substitutional Al on an In site with added H near the amorphous HfO2/amorphous In3GaZn2O8 interface, 1.5 Å from interface 1 on the amorphous In3GaZn2O8 side / HISS (remark: one site in one model; one charge is only metastable; the glass itself may hold the carrier; the passivant doesn't stay bonded at the defect; its depth differs with its charge; the same calculation in HSE06 missed its lab check) / Et − Ev (+1/-1), a-In3GaZn2O8: 4.01 eV
amorphous oxide with a metal composition of In:Ga:Zn = 2:3:1, Ga atom (bonded to 4 O at 1.79 to 1.98 Å), non-defective cell, melt-quench realization 1 / LAK on r2SCAN geometries (remark: such values missed their lab check; a learned potential made the glass) / ⁷¹Ga NMR quadrupolar coupling parameter C_Q: -31.2 MHz
amorphous HfO2 with 6.7 OH per nm², band of the Hf-O stretch of OH bonded to Hf (3 modes per cell), 1.2 nm² cell / rev-vdW-DF2 (remark: one small patch, and a learned potential made the glass) / average length of the stretching bonds: 2.027 Å
Ge(OH)2F-OSiH3 + H3O⁺ acid hydrolysis reaction (aqueous, Ge-O cleavage, SiGe oxide cluster model), plus 3 explicit H2O, etchant conc. 1 M, proceeding associatively / r2SCAN-D4/SMD//B3LYP-D4 (remark: this method missed its lab check; the change with temperature is unreliable; probably too high, as the hydronium must stay beside the bond) / log10 of the per-bond transition state theory rate in s⁻¹ at 80 °C in 1 M etchant: 4.0 / log10 of the per-bond transition state theory rate in s⁻¹ at 160 °C in 1 M etchant: 3.7
InGaZnO4 (space group P2/m), Al on Ga's site next to a vacancy of O, with its cations ordered, on the O site with 1 Ga + 3 In neighbours at a mean 2.15 Å, net spin 0 μB at charge +2 and 1 μB at charge +1 / DD-r2SCAN (remark: one charge is never the lowest (negative U); the pair isn't bound at some charges; such values missed their lab check) / relaxation energy in charge state +2, from the equilibrium geometry of charge state +1: 1.07 eV / Huang–Rhys S of the final charge state +2 after a vertical transition at the geometry of charge state +1: 40 / effective phonon energy at charge +2, +2/+1 configuration coordinate: 22 meV / effective phonon energy at charge +1, +2/+1 configuration coordinate: 21 meV / PL FWHM (0 K, hole capture, initial charge +1): 0.46 eV
SiI3N(C(CH3)(NCH(CH3)2))(CH(CH3)2) adsorbed on Si-terminated CoSi2(111) / rev-vdW-DF2 (remark: a lower, chelated state may have been missed) / nearest surface Si distance from adsorbate I: 2.97 Å / maximum C–C bond distance in the adsorbate: 1.53 Å / longest carbon-nitrogen bond length in the adsorbate: 1.50 Å / length of the N–Si bond in the adsorbed state: 1.71 Å / longest silicon-iodine bond length in the adsorbate: 2.55 Å
amorphous-phase Ga2O3, Ga atom (bonded to 4 O at 1.81 to 1.90 Å) (the higher in coupling of 2 such), non-defective cell, melt-quench realization 1 / HSE06 on r2SCAN geometries (remark: such values missed their lab check; a learned potential made the glass) / ⁷¹Ga NMR quadrupolar coupling parameter C_Q: 23.0 MHz
TiN(111), with a full layer of NH in the places of the next N, reaction N-H* + SiMe3(NMe2) → N-SiMe3* + HNMe2 (first ligand exchange), 0.93 nm² cell / r2SCAN+rVV10 / R(H-N) in the transition-state geometry, new bond: 1.05 Å / R(Si-N) in the transition-state geometry, new bond: 2.07 Å / transition-state interatomic distance of the N–H bond broken in the reaction: 1.65 Å / transition-state interatomic distance of the Si–N bond broken in the reaction: 2.04 Å / lower-bound estimate of the transition structure's imaginary frequency: 64 cm^-1
AlN (aluminum nitride), Al-on-N antisite, q = +3, S = 1/2, approximately C1 symmetry / DD-PBE0 on HSE06 geometries (remark: this charge is never the stable one) / spin population summed over all Al atoms: 0.71 electrons / spin population summed over all N atoms: 0.28 electrons
amorphous Si3N4 with 4.3 NH2 and 4.3 NH per 100 Å² of surface, reaction N-H* + HfCp(OMe)3 → N-Hf(C5H5)(OMe)2* + MeOH (HfCp(OMe)3 = (cyclopentadienyl)trimethoxohafnium), at a gas pressure of 10 Pa, in a 1.16 nm² simulation cell / transition-state theory on optB88-vdW//r2SCAN+rVV10 (remark: r2SCAN+rVV10 missed its lab check on sticking probabilities; its edge-sharing tetrahedra may be unusually reactive; one patch of a glass that a learned potential made; the slab has a lower form) / Arrhenius activation energy of the reaction from the adsorbed state at 250 °C: 0.58 eV / log10 of the rate constant from the adsorbed state in s⁻¹ at 250 °C: 7.7 / decadic logarithm of the reverse reaction rate constant, k in s⁻¹, at 250 °C: 12.8 / base-10 logarithm of the reactive sticking coefficient, 250 °C: -3.8
gaseous RhO(acac), acac: acetylacetonate / ωB97X-D3(BJ) / electric dipole magnitude: 5.00 D
clean GaN(10-10), etch step *GaCl + Cl2(g) → *GaCl-Cl + Cl (on 1 N) (Cl2 splitting its Cl-Cl bond; once the site has reacted with 1 Cl2), 0.99 nm² supercell / HSE06-D3(BJ)//r2SCAN+rVV10 (remark: not checked against measurements; a barrierless path may exist; a higher saddle may lie on the way; a lower path may exist; the saddle covers only a later part of the step) / activation energy from the initial state: 0.61 eV / energy of the transition state relative to the isolated reactants: -2.35 eV
vacant O site with NH introduced, near the interface of amorphous HfO2 on amorphous In2O3, 0.6 Å from interface 1 on the amorphous In2O3 side / HSE06 hybrid DFT (remark: one site in one model; the passivant doesn't stay bonded at the defect; this method missed its lab check) / isotropic 14N hyperfine splitting constant of the atom bearing the most spin density, in the +3 charge state: 32.3 MHz
the gas-phase dissociative ionization e⁻ + AgCl(C2H4) → AgCl + C2H4⁺ + 2 e⁻ / r2SCAN-D4//ωB97X-D3(BJ) (remark: not checked against measurements) / Eth (thermochemical, 0 K): 11.51 eV
TaSe3 (tantalum triselenide) (space group P21/m, monoclinic), r2SCAN cell and atomic positions, with c > a > b / LAK + Boltzmann transport with a constant mean free path (remark: the same calculation in r2SCAN missed its lab check; without dispersion, so weakly bound layers or chains may lie too far apart; its Fermi surface is small, so slight doping could change this greatly; the mean Hall coefficient's sign depends on the scattering that is assumed; so anisotropic that a polycrystal's value can lie far from the mean) / directionally averaged low-field Hall coefficient R0 at T = 295 K: 79.4 ×10⁻¹⁰ m³/C
a Ge dangling bond (backed by three O) near the interface of GeO2 on Ge(001), 3.6 Å into the amorphous GeO2 from interface 2 / r2SCAN meta-GGA (remark: one site in one model; one charge is only metastable; not converged with the cell's size; the same calculation in HSE06 missed its lab check) / trap energy ET − EV for the +1/0 transition, referenced to the Ge valence band: -0.16 eV
splitting of a free OsOCl3 molecule into neutral OsOCl2 and Cl fragments / CCSD(T)//ωB97X-D3(BJ) (remark: not checked against measurements; some of this molecule's thresholds have a large triples correction) / 0 K bond dissociation energy: 2.40 eV
gaseous RuCl(OH)⁺, quartet, cation of: chloro(hydroxo)ruthenium / ωB97M-V//ωB97X-D3(BJ) (remark: the doublet is spin-contaminated, so the true gap may differ much) / electronic energy difference E(doublet) − E(quartet): 0.45 eV
reaction in which H2O2 in water oxidizes the germanium–silicon bond of the SiGe model cluster GeH(OH)2-SiH3, 3 more waters included explicitly, 1 mol dm⁻³ etchant, oxidation proceeds stepwise / LC-ωPBE-D3(BJ)/SMD//B3LYP-D4 (remark: this method missed its lab check; ωB97M-V's barriers for Ge and SiGe are far above those from measured etch rates) / activation free energy at 25 °C (largest rise from the reactants or any earlier minimum): 118.9 kJ/mol / log10 of the per-bond transition state theory rate in s⁻¹ at 25 °C in 1 M etchant: -8.0
electron-impact dissociative attachment of P(O)H2 gas forming P(O)H and H⁻ / CCSD(T)//ωB97X-D3(BJ) (remark: not checked against measurements) / Eth (thermochemical, 0 K): 1.28 eV
clean W(110) surface, reaction MoOCl4 → MoOCl3* + Cl* at a full inhibitor layer of acetic acid (bound by AcOH → C2H3O2* + ½ H2; 7.4 per nm²), less one molecule per cell,, at a gas pressure of 10 Pa, in a 1.48 nm² simulation cell / transition-state theory on r2SCAN+rVV10 (remark: not checked against measurements; a product has no bond to the surface, and might desorb; each molecule is taken to wait as the bound ion; the inhibitors move aside, over an unknown barrier; the top may be a constrained point on the way into the layer; with estimated vibrations) / decadic logarithm of the reverse reaction rate constant, k in s⁻¹, at 400 °C: 6.4
wurtzite-structure AlN containing 16.7 at.% magnesium and 16.7 at.% silicon relative to total cations, zero pressure, one Al32Mg8Si8N48 SQS / r2SCAN+rVV10 (remark: this method missed its lab check) / kt^2: 6.7 %
EtCpH on Rh(111), EtCpH: 1-ethylcyclopentadiene / r2SCAN+rVV10//rev-vdW-DF2 (remark: the same calculation in rev-vdW-DF2 missed its lab check on binding energies; the slab's lower magnetic state isn't used) / harmonic ΔG_ads at 200 °C, 10 Pa: -1.44 eV / harmonic ΔG_ads at 300 °C, 10 Pa: -1.14 eV / harmonic ΔG_ads at 400 °C, 10 Pa: -0.85 eV
single N-for-O substitution in an amorphous oxide with cation composition In:Ga:Zn = 10:1:1, EF = EC, with ½N2 and ½O2 as reference states / DD-PBE0 (remark: a learned potential made the glass; not checked against measurements, and a related check on crystals missed) / σ of the defect formation energy E^f over all sampled sites for q = +1: 0.42 eV / σ of the defect formation energy E^f over all sampled sites for q = -1: 0.31 eV
reaction Al(C2H5)(EtCp)* → Al(C2H5)* + (EtCp)* on Al/Co-terminated CoAl(110) / harmonic transition-state theory on r2SCAN+rVV10//rev-vdW-DF2 (remark: the same calculation in rev-vdW-DF2 missed its lab check on barriers; the program warned about an electronic state; the saddle has no imaginary mode on a rigid slab; the energy of spin polarization is rev-vdW-DF2's; the slab's lower magnetic state isn't used) / log10 of the forward rate constant in s⁻¹ at 200 °C: 6.7 / log10 of the forward rate constant in s⁻¹ at 300 °C: 7.8 / log10 of the forward rate constant in s⁻¹ at 400 °C: 8.6
amorphous-phase In2O3, In atom (neighbours O at 2.10, 2.14, 2.20, 2.21 and 2.32 Å; nearest metal In at 3.25 Å; 4.85 Å from the defect) at an O vacancy (charge +1; the missing O was bonded to 4 In; nearest metals In at 1.9 Å, In at 2.2 Å, In at 2.2 Å, In at 2.7 Å and In at 4.0 Å) / LAK on r2SCAN geometries (remark: a learned potential made the glass; it may ionize in a larger cell; this form is never the stable one in HSE06) / s-like net spin within the atom's PAW radius: 0.003 electrons / p spin population ρp inside the atom's PAW sphere: 0.001 electrons / local d spin magnetization in the PAW sphere: 0.001 electrons
Ba-alloyed SrTiO3 perovskite with 1 Ba on the Sr sublattice per 8 formula units, relaxed to zero stress, R3m symmetry / r2SCAN+rVV10 (remark: not checked against measurements) / average bond length dav of Sr: 2.758 Å / smallest nearest-neighbor distance around Sr: 2.689 Å / ECN of Sr: 11.9 / maximum Sr displacement from the ideal position: 0.06 Å / average bond length dav of Ba: 2.801 Å / smallest nearest-neighbor distance around Ba: 2.773 Å
O2/Cu(111) adsorption system / rev-vdW-DF2 (remark: this method missed its lab check) / adsorption energy ΔE_ads (exothermic negative): -0.99 eV / formation energy w.r.t. H2O(g) + H2(g): 3.86 eV
(201)[010] symmetric tilt grain boundary in C11b MoSi2 / LAK + Landauer transport (remark: the same calculation in r2SCAN missed its lab check on pure metals' clean boundaries; sensitive to the cell, as the crystal has few channels) / areal resistance: 11.9 fΩ m² / average electron reflection coefficient: 55.9 % / Landauer–Büttiker conductance per unit area: 0.04689 ×10¹⁵ S/m²
Mo3Al (space group Pm-3n, cubic), randomly distributed Mo vacancies, 3.1 defects per 100 lattice sites, i.e. 4% of the Mo sublattice / DFT (PBEsol) / g(EF), electronic density of states per atom at the Fermi level: 0.45 states/(eV atom)
C (space group Fd-3m), Sb on C's site, charge +1, no free-carrier scattering / PBEsol (partly with r2SCAN force constants) + T-matrix and Boltzmann transport (remark: the same calculation in r2SCAN missed its lab check on dopants that give free carriers; from a small supercell, whose images affect the defect strongly) / threshold defect concentration (10% decrease in lattice thermal conductivity κ_lat, 300 K): 1.1e+18 per cm³ / threshold defect concentration (50% decrease in lattice thermal conductivity κ_lat, 300 K): 1.8e+19 per cm³
WC (tungsten carbide) (space group P-6m2, hexagonal), Mo diffusing by the vacancy mechanism, substitutional on the W site, paired with V_W / PBEsol on r2SCAN geometries (remark: not checked against measurements; activation energies built on it missed their lab check) / migration energy in the (001) plane: 4.05 eV / upper bound on the barrier to 3D long-range migration, Em: 4.05 eV / highest saddle-point energy for solute jumps, relative to the most stable solute–vacancy pair: 3.79 eV